Simulation summary

crystal; space group; case; functional; remark; result
Bi⁺ formation from Bi(SiH3)⁺ via SiH3 loss in the gas phase; -; -; ωB97M-V//ωB97X-D3(BJ); "not checked against measurements; an atom's spin-orbit lowering may be too small"; dissociation energy at 0 K 1.77 eV
aqueous-phase [Ti(C10H12N2O8)(H2O)]; -; "pentagonal bipyramidal, singlet, ligand bound by 2 amine N and 4 carboxyl O; ligand, in any protonation state: ethylenediaminetetraacetate"; ωB97M-V/SMD//B3LYP-D4 with 12 explicit outer waters; -; total intrinsic atomic orbital charge on the outer waters -0.04 e
formation of P(O)(OH)2(OAl(OH)2(H2O)) and Si(OH)4 from H3PO4 and Si(OH)3(OAl(OH)2(H2O)) in water; -; solutes in molecular (undissociated) form, 1 M in pure water, implicit solvation only; ωB97M-V/C-PCM//B3LYP-D4; checked against only a few measurements; Gibbs energy of reaction at 25 °C -20.3 kJ/mol
amorphous In-Ga-Zn oxide (In:Ga:Zn = 5:1:3); -; "O atom (bonded to 4 In; 3.91 Å from the defect) at an O vacancy holding one H (charge +1; as H on metal; the missing O was bonded to 3 In and 1 Ga; nearest metals Ga at 1.8 Å, In at 2.2 Å, In at 2.3 Å, In at 2.3 Å and In at 3.4 Å)"; HSE06 on r2SCAN geometries; "such values missed their lab check; a learned potential made the glass"; quadrupole coupling C_Q of ¹⁷O 2.70 MHz
amorphous Si3N4 with 4.3 NH2 and 4.3 NH per nm²; -; etch step (*N)3SiF + H2O(g) → (*N)2SiF(OH) + *NH (H2O breaking the Si-N back bond), at a site where one Si atom starts bonded to F at 1.59, N at 1.73, N at 1.76, N at 1.78 Å, 1.16 nm² cell; rev-vdW-DF2//r2SCAN+rVV10; "r2SCAN+rVV10 missed its lab check on barriers; its edge-sharing tetrahedra may be unusually reactive; one patch of a glass that a learned potential made; one site of one small amorphous model; the surface is metastable, as it has a lower form"; "activation barrier (from the adsorbed state) 0.94 eV; transition-state energy (relative to the separated reactants) 0.36 eV; reverse barrier 1.81 eV"
gaseous BO; -; name: boron monoxide; r2SCAN-D4//ωB97X-D3(BJ); this method's mean absolute error is over its lab check's limit; adiabatic electron affinity 2.31 eV
tungsten; Im-3m, No. 229; unsupported 1.75-nm-thick nanosheet with (100) faces, made, 11 ML thick; RPBE on rescaled r2SCAN geometries; not checked against measurements; "excess energy over the bulk crystal (0 K) 0.444 eV/atom; excess energy per nominal surface area (0 K) 3.83 J/m²"
wurtzite ZnO with 8.33% Cd on the cation sublattice; -; cell and ions relaxed to zero stress, single Zn44Cd4O48 SQS cell; DFT (PBEsol); "not checked against measurements; the gap is narrow, which makes responses unsure"; electromechanical coupling kt² 7.4 %